{"compound": "ordered Ga0.25Al0.75P0.5Sb0.5", "space_group": "P-4m2", "method": "LDA", "remark": "doubtful: it includes the strain energy of another functional's geometry", "formation enthalpy [eV/atom]": -0.32}
{"compound": "LiMoOsIn", "space_group": "F-43m", "method": "HSE06", "ν (Hill average)": 0.381, "longitudinal wave velocity of the polycrystalline aggregate [km s⁻¹]": 4.797, "v_t (polycrystal) [km s⁻¹]": 2.106, "Debye temperature derived from elastic moduli [K]": 286.9}
{"compound": "HgLi4P2", "space_group": "R-3m", "method": "PET-OMAD-S (machine-learned potential)", "frequency of the lowest Γ-point optical mode (negative values denote imaginary frequencies) [1/cm]": 46.17, "orientation-averaged phonon thermal conductivity at 300 K [W/m-K]": 4.436, "lattice contribution to the thermal conductivity normal to the c axis at 300 K [W/m-K]": 4.239, "c-axis lattice thermal conductivity at 300 K [W/m-K]": 4.831, "isotopically pure lattice thermal conductivity κ_pure at 300 K, averaged over x, y and z [W/m-K]": 4.494}
{"compound": "Fe2CoSn", "space_group": "F-43m", "method": "PBEsol", "B_0 [GPa]": 186}
{"compound": "L12 TiPt3", "space_group": "Pm-3m", "method": "PBEsol", "remark": "doubtful", "D(E) averaged from about 0.2 eV below to about 0.2 eV above E_F [states/eV per atom]": 0.453}
{"compound": "stannite SnCdCu2Te4", "system": "-0.8% [001] uniaxial strain", "method": "HSE06", "calculated minimum direct energy gap [eV]": 0.746, "E_strain [meV/atom]": 0.221, "uniaxial stress (tension positive) [GPa]": -0.288}
{"compound": "KRbCsAt3", "space_group": "C2/m", "method": "r2SCAN+SOC", "remark": "doubtful: it includes the strain energy of another functional's geometry", "formation enthalpy [eV/atom]": -1.44}
{"compound": "Bi2Pd4Zr3As2", "space_group": "I-42m", "method": "PBEsol", "remark": "doubtful: the gap is so narrow that the bands may be inverted", "average electron effective mass [mₑ]": 0.23}